Computed values

| formula | space group | system | functional | remark | result |
|---|---|---|---|---|---|
| clean Ti(0001) | - | reaction ZnEt2 → ZnEt* + Et* (dissociative adsorption), slab model with a 1.19 nm² lateral cell | RPBE//r2SCAN+rVV10 | not checked against measurements; its electronic state is in doubt; may bind too weakly, as it quenches the slab's magnetism in r2SCAN+rVV10; r2SCAN+rVV10's magnetism here may be an artefact | adsorption energy before reaction (negative if bound) -0.89 eV |
| gas-phase dissociation YPhCl2 → YPhCl + Cl | - | - | CCSD(T)//ωB97X-D3(BJ) | not checked against measurements | bond dissociation energy at 0 K 5.35 eV |
| dissociation of adsorbed HCOOH to adsorbed HCO and OH on the Mo(321) surface with N(CH3)2 preadsorbed at a coverage of 3.6 nm⁻² | - | slab area 1.11 × 10⁻¹⁴ cm² per cell | rev-vdW-DF2 | this method missed its lab check on clean surfaces' barriers; any barrier to entering the layer is left out; only an estimate, as no saddle converged | energy of the transition state relative to the gas-phase reactant -1.35 eV |
| clean anatase TiO2(101) surface | - | F atom (in ClF2; bonded to Cl; F-Cl 1.64 Å) of reacted ClF3 (split into ClF2 (on O) and F (on Ti)), surface coverage 0.86 nm⁻² | r2SCAN on r2SCAN+rVV10 geometries | other products may be lower; less sure, as electrons probably drifted into a level that the hole pulls down | Bader charge of F (with the core hole, counting its charge) 0.10 e; adsorbate's gain of Bader electrons with the core hole (which overstates the charge transfer) 0.38 |
| hexagonal TaB2 | #191 | C interstitial (C_{i}), competing low-energy geometry, C–B coordination number 2, d(C–nearest ideal B site) = 1.03 Å | r²SCAN | the real crystal is probably full of vacancies, unlike this ideal one; rough, from a coarse k-mesh | relaxation volume 13.2 Å³ |
| As at the coincidence interface of Cu(111) with bcc Ta(110) | - | one solute atom per 0.78 nm², matched at 14:10 surface cells, rotated by 10.2°, Ta strained by 3.1% and -2.7% | r²SCAN | not checked against measurements; an idealized interface, with no sites tried inside the Ta | segregation energy from a substitutional site in bulk Cu (negative if bound) (most stable site) -0.64 eV |
| O3* dissociation to O2* and O* on Rh(211) with 1.7 preadsorbed methylcyclopentadienyl groups per nm² | - | slab area 1.78 × 10⁻¹⁴ cm² per cell | RPBE//rev-vdW-DF2 | an adsorbed state may be short-lived; it may split as it lands; the layer has a lower arrangement that the search missed; no saddle was found on the path | energy of the proposed path's top above the adsorbed reactant 0.28 eV |
| amorphous In-Zn oxide (In:Zn = 5:1) | - | O atom (neighbours Zn at 2.00 Å (which has 5 O), Zn at 2.02 Å (4 O), Zn at 2.16 Å (5 O), In at 2.18 Å (5 O); 2.75 Å from the defect) at an O vacancy (charge 0; the missing O was bonded to 3 In; nearest metals In at 1.8 Å, In at 1.9 Å, In at 2.2 Å, Zn at 3.4 Å and Zn at 3.5 Å) | r²SCAN | such values missed their lab check; a learned potential made the glass; it may ionize in a larger cell; includes a lasting rearrangement of the glass; the sign means little, as η is near 1 | quadrupole coupling C_Q of ¹⁷O -2.12 MHz; field-gradient asymmetry η 0.90 |